Computed values

## α-quartz SiO2, B interstitial (B_i), charge +2, spin 1/2, about C1 symmetry, nucleus: O with 2 Si at 1.59 to 1.63 Å, 2.67 Å from the atom with the most spin
r2SCAN on HSE06 geometries results
remark: this charge is never the stable one
quadrupole coupling eQVzz/h of ¹⁷O: -5.06 MHz
net spin on the atom (in its Voronoi cell): 0.060 electrons

## monoclinic HfO2 (P21/c), N on O's site next to interstitial H, charge +1, spin 1/2, on the O site with 3 Hf at a mean 2.08 Å, about C1 symmetry, nucleus: O with 3 Hf at 2.05 to 2.14 Å, 2.7 Å from the atom with the most spin
r2SCAN on HSE06 geometries results
remark: this charge is never the stable one
quadrupole coupling eQVzz/h of ¹⁷O: 1.39 MHz
net spin on the atom (in its Voronoi cell): 0.036 electrons